Calculated properties

CsK3H4S2Se2 (space group P1) by MS-B86bl => E_f -0.74 eV per atom
CaZrAsPO8 (space group Cm) by MACE-MPA-0 (machine-learned potential) => E_f -2.63 eV per atom
LiSr4Bi3O12 (space group Im-3m) by PBEsol => E_f -1.83 eV per atom
TaSSe (space group R3m) by LDA (remark: doubtful: it includes the strain energy of another functional's geometry) => E_f -1.02 eV per atom
TiNbSi (space group Ima2) by r²SCAN => E_f -0.70 eV per atom
LiRuO3 (space group R-3c) by r²SCAN => E_f -1.40 eV per atom
Ti4Ta4W3 (space group C2/m) by r²SCAN => E_f -0.01 eV per atom
La5In3 (space group I4/mcm) by PBEsol => E_f -0.42 eV per atom
WAlSe4 (space group C2/m) by PET-OMat-S+D3(BJ) (machine-learned potential) => E_f -0.44 eV per atom
TaRhNi4 (space group F-43m) by optB88-vdW => E_f -0.30 eV per atom
KAgF3 (space group Pnma) by r2SCAN+SOC (remark: doubtful: it includes the strain energy of another functional's geometry) => E_f -2.05 eV per atom
KRuS3 (space group R-3m) by r²SCAN => E_f -0.69 eV per atom
Cu3AgSb4 (space group Cm) by PBEsol => E_f 0.10 eV per atom
Ag2BiO3 (space group Pnn2) by PBEsol => E_f -0.57 eV per atom
Bi4Se3O4 (space group Amm2) by r²SCAN => E_f -0.90 eV per atom
Cs2Rb2AgAuP2 (space group C2) by PBEsol => E_f -0.38 eV per atom
Sn3GeC4 (space group Cm) by PET-OMat-S (machine-learned potential) => E_f 0.71 eV per atom
Cu2GeSeTe2 (space group Imm2) by PBEsol => E_f -0.11 eV per atom
SrMg2F6 (space group P-31m) by r²SCAN (remark: doubtful: it includes the strain energy of another functional's geometry) => E_f -3.98 eV per atom
CdZn4SeS3Te (space group C2) by LDA (remark: doubtful: it includes the strain energy of another functional's geometry) => E_f -0.66 eV per atom
Cs2PdH2 (space group Pnnm) by r2SCAN+SOC (remark: doubtful: it includes the strain energy of another functional's geometry) => E_f -0.31 eV per atom
PH4I (space group P4/nmm), freestanding sheet, 1 layer by rVV10 => E_f -0.06 eV per atom
Sr2Cu2In2Se5S (space group Cm) by r²SCAN => E_f -1.08 eV per atom
Ca2Zn2PS2Cl (space group Imm2) by OFR2 (remark: doubtful: it includes the strain energy of another functional's geometry) => E_f -1.22 eV per atom
Cd4HgSeTe4 (space group I-4) by SevenNet-l3i5 (machine-learned potential) => E_f -0.43 eV per atom
InGa3ScAlN6 (space group R3) by PET-OMat-S (machine-learned potential) => E_f -0.73 eV per atom
Li2CdSiS4 (space group I-4) by HSE06 => E_f -1.10 eV per atom
LiBeN (space group P2_1/c) by N12 => E_f -0.70 eV per atom
CuAlGe (space group F-43m) by r2SCAN+D3(BJ)-ATM+SOC => E_f -0.07 eV per atom
HfZrI4Cl2 (space group C2) by MACE-MPA-0 (machine-learned potential) (remark: doubtful: it includes the strain energy of another functional's geometry) => E_f -1.35 eV per atom
Sc6Ir5 (space group Immm) by HSE06 => E_f -1.13 eV per atom
Nb3S4 (space group P-3m1), freestanding sheet, 1 layer by r2SCAN+D3(BJ)-ATM+SOC => E_f -1.29 eV per atom